DFT results

Calculations on a surface Al atom (bonded to 3 O, and to Cl of the adsorbate; 0.1 Å below the adsorbate-free surface's top heavy atom) beside reacted SiH2Cl2 (split into ClH2Si (on O) and Cl (on Al)) on bare amorphous Al2O3 (coverage 0.90 per nm²) with PBEsol ΔSCF on r2SCAN+rVV10 geometries (remark: its lab check passed, but had no case like this; one small patch, and a learned potential made the glass; other products may be lower) yield an aluminum 2p3/2 core-electron binding energy shift (ΔCEBE) from the same level in the substrate of -0.05 eV.
With PBEsol ΔSCF on r2SCAN+rVV10 geometries, we obtain for a surface Al atom (bonded to 3 N, and to Cl of the adsorbate; level with the adsorbate-free surface's top heavy atom; Al-N 1.84 to 1.95 Å, Al-adsorbate Cl 2.20 Å; one of 2 alike) beside intact adsorbed TaCl5 on clean AlN(10$\bar{1}$0) (coverage 1.08 per nm²) (remark: its lab check passed, but had no case like this; partly dissociated, with a bond stretched by over 18%; at best metastable, as a reacted form is lower) an aluminum 2p3/2 core-electron binding energy shift (ΔCEBE) from the same level in the substrate of 1.06 eV.